{"formula": "ordered Cd0.5Hg0.5S0.5Se0.5", "sg": "R3m, no. 160", "case": "at 2 GPa", "xc": "PET-MAD-S 1.6 (machine-learned potential)", "remark": "without LO-TO splitting", "ω_max(Γ) [1/cm]": 256}
{"formula": "stannite Cu2HgSiTe4", "sg": "I-42m", "case": "-3.6% biaxial strain in the (001) plane", "xc": "DFT (r2SCAN)", "remark": "without LO-TO splitting", "ω_max(Γ) [1/cm]": 368}
{"formula": "ordered K0.5Li0.5BiO3", "sg": "R32, no. 155", "case": "cell parameters taken from KLiNb2O6", "xc": "DFT (PBEsol)", "remark": "without LO-TO splitting", "ω_max(Γ) [1/cm]": 795}
{"formula": "Si", "case": "sheet", "xc": "DFT (PBEsol)", "remark": "without LO-TO splitting", "ω_max(Γ) [1/cm]": 592}
{"formula": "Ni2Si", "sg": "Fm-3m", "xc": "DFT (LDA)", "remark": "without LO-TO splitting", "ω_max(Γ) [1/cm]": 415}
{"formula": "ordered Mo0.5W0.5Te2", "case": "sheet, -0.75% equibiaxial in-plane strain", "xc": "DFT (LDA)", "remark": "without LO-TO splitting", "ω_max(Γ) [1/cm]": 293}
{"formula": "intermetallic MnFe", "sg": "P4/mmm, no. 123", "case": "uniaxial ε_[001] = +2.4%, ε⊥ = 0", "xc": "DFT (PBEsol)", "remark": "doubtful; without LO-TO splitting", "ω_max(Γ) [1/cm]": 162}
{"formula": "CsCdClI2", "sg": "Pmmm, no. 47", "xc": "PET-OMat-S (machine-learned potential)", "remark": "without LO-TO splitting", "ω_max(Γ) [1/cm]": 197}